Calculated properties

ordered Sn₀.₂₅Ge₀.₇₅ [No. 186]; PBE; density of states within about 0.4 eV of the Fermi level: 0.099 states/eV per atom